First-principles data

When P-3m1 SiTe2(10-10) on F-43m CdSe(110) is calculated with r2SCAN+rVV10 with HSE06 band edges (remark: this method failed a lab check: a barrier's change between two metals on one substrate), the electron barrier is 0.41 eV and the hole barrier is 0.98 eV.

We ran r2SCAN+rVV10 with HSE06 band edges on a Mo0.75W0.25S2/GaSe heterobilayer and found that its electron barrier from the lower sheet into the upper is -0.734 eV.

When the 1L-phosphorene/Ga(010) interface is calculated with r2SCAN+rVV10 (remark: the sheet didn't stay whole), the unrelaxed work of separation is 1.214 J/m², the spacing is 2.409 Å, the work function of the contact is 4.878 eV and the change of vacuum level on adding the sheet is -0.039 eV.

When the Hf0.5Sr0.5O1.29N0.14/GaN heterojunction is calculated with r2SCAN (remark: a learned potential made the glass), the insulator density is 6.422 g/cm³ and the insulator's optical permittivity is 3.616.